Simulation summary

Crystal, Symmetry, System, Theory, Remark, Pd-105 anisotropic hf coupling b (A_parallel = a_iso + 2b) [MHz]
GaN, -, "palladium replacing gallium, charge +1, spin 1, about C3v symmetry, nucleus: Pd with 4 N at 1.97 to 2.06 Å, part of the defect and with the most spin", DD-PBE0 on HSE06 geometries, "transition-metal guests' couplings missed their lab check; the orbital term is left out, and may be large", 20.2
α-Al2O3, No. 167, "palladium replacing aluminum, charge -1, spin 1, about C3 symmetry, nucleus: Pd with 6 O at 2.07 to 2.18 Å, part of the defect and with the most spin", DD-PBE0 on HSE06 geometries, "transition-metal guests' couplings missed their lab check; the orbital term is left out, and may be large", 2.43